Q: What does LDA give for TaNb3Se3S3 [Pm]?
A: The density of states within about 0.4 eV of the Fermi level is 0.481 states/eV per atom.

Task: estimate the PBEsol result for Al on the Si site (next to 6 Fe, 1 Ir and 6 Si) in rhombohedral Fe₃IrSi₄ [R3] (substitution level 1/16).
Answer: density of states within about 0.4 eV of the Fermi level 0.767 states/eV per atom, spin polarisation near the Fermi level 4.17 %, net spin moment of the cell 3.586 μB and largest spin moment on one atom 0.406 μB

Task: estimate the PET-OMat-S (machine-learned potential) result for Ru on the Rh site (site 1 of 2) in triclinic RhSi₃As₂ [P1] (substitution level 1/6).
Answer: substitution energy 0.7 eV

Q: What does HSEsol+SOC give for the (100) surface of tetragonal Sr₂SnSb₂ [P4/mbm] (4.1-Å-thick slab) (remark: doubtful: it includes the strain energy of another functional's geometry)?
A: The surface energy is 0.6 J/m².

Task: estimate the HSE06 result for the (100) surface of orthorhombic TiRhSi [Pnma] (12.4-Å-thick slab) (remark: doubtful: it includes the strain energy of another functional's geometry).
Answer: surface energy 2.6 J/m²

Q: What does PBEsol give for the (100) surface of tetragonal BeCN₂ [I4̄m2] (5.9-Å-thick slab)?
A: The electron affinity is 2.1 eV.

Q: What does HSE06 give for a freestanding sheet of trigonal Mg₂MnI₆ [P3̄1m] (2 layers thick)?
A: The calculated band gap is 3.9 eV.

Q: What does r2SCAN+D3(BJ) give for Sb on the Sn site (next to 3 S and 3 Se) in trigonal SnGeSSe₃ [P3m1] (16.7% Sb-doped)?
A: The lattice constant a is 3.674 Å, the lattice constant c is 24.41 Å, the mean distance from the doped site to its 6 nearest neighbours is 2.667 Å and the change in volume per atom is 0.222 %.

Q: What does HSE12s give for a freestanding sheet of triclinic BiSb₂GaTe₆ [P1] (1-layer) (remark: doubtful: this k-mesh is coarse for a metal)?
A: The electron affinity is 4.5 eV.

Q: What does SOGGA give for the (110) surface of orthorhombic W₂MoCo₃ [Pmm2] (4.3-Å-thick slab)?
A: The density of states within about 0.2 eV of the Fermi level is 1.145 states/eV per atom.

Q: What does MACE-MPA-0 (machine-learned potential) give for the (010) surface of orthorhombic Ti₆VRh₅ [Cmmm] (6.4-Å-thick slab)?
A: The surface energy is 1.9 J/m².

Q: What does r2SCAN+rVV10 give for a neutral Al-site vacancy (4-fold site) in tetragonal LaAl₃Si [I4mm] (25-atom supercell, referenced to the pure elements) (remark: doubtful: it includes the strain energy of another functional's geometry)?
A: The defect formation energy is 0.6 eV.

Task: estimate the LDA result for hexagonal TaWMo₂Se₈ [P6̄m2].
Answer: density of states within about 0.4 eV of the Fermi level 0.221 states/eV per atom

Task: estimate the HSE06 result for the (010) surface of orthorhombic Co₃Si [Cmcm] (11.0-Å-thick slab) (remark: doubtful).
Answer: work function 4.3 eV

Task: estimate the PBEsol result for rhombohedral RbSbTe₂ [R3m] (remark: without LO-TO splitting).
Answer: top optical phonon 154 cm⁻¹

Q: What does BEEF-vdW give for the (110) surface of tetragonal CaMgLa₂ [P4mm] (7.8-Å-thick slab) (remark: doubtful)?
A: The density of states within about 0.2 eV of the Fermi level is 1.511 states/eV per atom.

Q: What does r²SCAN give for orthorhombic GdLuTi₄Ir₄ [Cmmm]?
A: The density of states within about 0.4 eV of the Fermi level is 0.797 states/eV per atom, the spin polarisation near the Fermi level is 2.49 %, the shear modulus (Hill average) is 35.98 GPa, the Young's modulus (Hill average) is 100.3 GPa, the highest zone-centre vibration of the computed cell is 349.2 cm⁻¹ and the largest spin moment on one atom is 7.320 μB.

Q: What does PBEsol give for a neutral Te-site vacancy in orthorhombic La₅Si₂Te [Fmmm] (simulation box of 32 atoms)?
A: The density of states within about 0.4 eV of the Fermi level is 1.140 states/eV per atom.

Q: What does SCAN0 give for orthorhombic Sr₄Sn₂PO₇ [Cmm2] (distant dopant pair)?
A: The calculated widest gap near the Fermi level is 1.330 eV, the calculated gap between filled and empty levels is 0.000 eV, the net spin moment of the cell is 2 μB and the largest spin moment on one atom is 0.369 μB.

Task: estimate the rVV10 result for a freestanding sheet of tetragonal V₃Te₂ [I4/mmm] (3 layers thick) (remark: doubtful).
Answer: cleavage energy 0.5 J/m²

Q: What does r²SCAN give for a neutral P interstitial in MoP [P63/mmc] (under +1% of biaxial strain in the (0001) plane, 36-atom cell)?
A: The density of states within about 0.4 eV of the Fermi level is 0.372 states/eV per atom.

Q: What does HSE06 give for Br on the Se site in a sheet of SnZnSSe (25% Br-doped) (remark: doubtful: the run may have ended in a false, metastable or unconverged electronic or spin state)?
A: The work function is 5.1 eV.

Task: estimate the HISS result for tetragonal La₅CSe₄ [I4].
Answer: density of states within about 0.4 eV of the Fermi level 0.372 states/eV per atom

Q: What does HSE06 give for the (110) surface of anti-rutile Ti₂N (10.4-Å-thick slab)?
A: The density of states within about 0.2 eV of the Fermi level is 0.425 states/eV per atom.